First-principles data

* La₂Cu₃Si (P6₃/mmc, no. 194), neutral point defect V_{Cu}, 36-atom host supercell: r2SCAN+SOC N(E) within ~0.4 eV of E_F 0.418 states/eV per atom
* Ta3Cr (P4/mmm), neutral B interstitial, 32-atom cell: HSE06 N(E) within ~0.4 eV of E_F 0.825 states/eV per atom
* VW4O12 (I4/mmm), neutral B interstitial, 34-atom cell: HSE06 N(E) within ~0.4 eV of E_F 0.173 states/eV per atom, spin polarization near the Fermi level 1.93 %, total spin magnetic moment of the cell 5.962 μ_B, maximum local spin moment 2.441 μ_B
* Nb₄O₅ (P4₂/nmc, no. 137), point defect Lu_{Nb}, on 1 of 16 sublattice sites: r2SCAN N(E) within ~0.4 eV of E_F 0.277 states/eV per atom
* Ti₂WSi₂ (P4/mbm, no. 127): MGGAC N(E) within ~0.4 eV of E_F 0.394 states/eV per atom
* Zr₃Pt₄Si₄ (C2/m, no. 12): HSE06 N(E) within ~0.4 eV of E_F 0.223 states/eV per atom
* ScAgGa (P31m, no. 157): HSE12s N(E) within ~0.4 eV of E_F 0.344 states/eV per atom
* Y3Cu7Zn2 (C2/m): vdW-DF3-opt1 N(E) within ~0.4 eV of E_F 0.581 states/eV per atom
* cubic palladium diselenide, point defect C_{Se}, on 1 of 16 sublattice sites: PBEsol N(E) within ~0.4 eV of E_F 0.530 states/eV per atom
* MgRh₆Si₄ (P-6m2, no. 187): v2-sregTM N(E) within ~0.4 eV of E_F 0.385 states/eV per atom
* Ca₂PtGe₂ (C2/m, no. 12): PBEsol N(E) within ~0.4 eV of E_F 0.424 states/eV per atom
* TaMoFe4 (F-43m): r2SCAN N(E) within ~0.4 eV of E_F 0.764 states/eV per atom, spin polarization near the Fermi level 9.96 %, maximum local spin moment 2.472 μ_B
* AlB2 (P6/mmm), As substituting for Al, 1 in 18: MS0 N(E) within ~0.4 eV of E_F 0.106 states/eV per atom
* Nb₂MoRu₉ (P4/mmm, no. 123): PBEsol N(E) within ~0.4 eV of E_F 1.051 states/eV per atom
* FeRh2Se4 (P-1), Cu substituting for Fe, 1 in 4: PBEsol N(E) within ~0.4 eV of E_F 0.578 states/eV per atom, spin polarization near the Fermi level -1.62 %, total spin magnetic moment of the cell 1.631 μ_B, maximum local spin moment 1.535 μ_B
* W2N3 (P63/mmc), Cr substituting for W, 1 in 16: r2SCAN+rVV10 N(E) within ~0.4 eV of E_F 0.374 states/eV per atom
* Ta₂MoN₃ (Pmc2₁, no. 26): HISS N(E) within ~0.4 eV of E_F 0.327 states/eV per atom
* Ca₂PtAl₃ (P6₃/mmc, no. 194), neutral point defect V_{Pt}, 36-atom host supercell: PBEsol N(E) within ~0.4 eV of E_F 0.419 states/eV per atom
* YCuAl (P31m, no. 157): r2SCAN N(E) within ~0.4 eV of E_F 0.534 states/eV per atom
* EuAuAs (P6₃/mmc, no. 194): r2SCAN N(E) within ~0.4 eV of E_F 1.483 states/eV per atom, spin polarization near the Fermi level 96.12 %, maximum local spin moment 6.915 μ_B
* Pt2Sn3 (P63/mmc), Cu substituting for Pt, 25% Cu: HSE06 N(E) within ~0.4 eV of E_F 0.274 states/eV per atom
* Ti₃WAl₂C₂ (P3m1, no. 156), point defect Zr_{Ti} (site 2 of 3), on 1 of 12 sublattice sites: HSE03+SOC N(E) within ~0.4 eV of E_F 0.307 states/eV per atom
* Ba₂Sr₃InGa₅ (P-6m2, no. 187), point defect La_{Sr} (14-fold site), on 1 of 12 sublattice sites: HSE06 N(E) within ~0.4 eV of E_F 0.480 states/eV per atom
* Mo₃NiB₃ (Cmcm, no. 63), point defect Nb_{Mo} (15-fold site), on 1 of 18 sublattice sites: PBEsol N(E) within ~0.4 eV of E_F 0.377 states/eV per atom
* LaVNiP₂ (I-4m2, no. 119), neutral point defect Ni_{V}, 25-atom host supercell: PBEsol N(E) within ~0.4 eV of E_F 0.767 states/eV per atom, spin polarization near the Fermi level 0.97 %, total spin magnetic moment of the cell 2.286 μ_B, maximum local spin moment 0.384 μ_B
* NiSnSb (R-3m, no. 166), point defect In_{Sn}, doped with 25% indium: LDA N(E) within ~0.4 eV of E_F 0.489 states/eV per atom
* NbCrTe5 (P21/m): r2SCAN N(E) within ~0.4 eV of E_F 0.244 states/eV per atom, spin polarization near the Fermi level 23.37 %, G_H 12.94 GPa, Hill-averaged Young's modulus 32.50 GPa, maximum local spin moment 3.219 μ_B, ν_VRH 0.256
* Ti₂IrRhNi₂Al₂ (P-4m2, no. 115), point defect Hf_{Ti}, on 1 of 8 sublattice sites: r2SCAN N(E) within ~0.4 eV of E_F 0.729 states/eV per atom
* Ir5Au (P2/m): HSE06 N(E) within ~0.4 eV of E_F 0.864 states/eV per atom
* LaAg5Zn7 (C2), neutral Zn vacancy (next to 4 Ag, 2 La and 6 Zn), 26-atom cell: HISS N(E) within ~0.4 eV of E_F 0.309 states/eV per atom
* C40 tantalum digermanide, point defect Ni_{Ge} (site 2 of 2), doped with 16.7% nickel: HSE06 N(E) within ~0.4 eV of E_F 0.430 states/eV per atom
* CoPdB₂ (P2₁/c, no. 14): r2SCAN N(E) within ~0.4 eV of E_F 0.443 states/eV per atom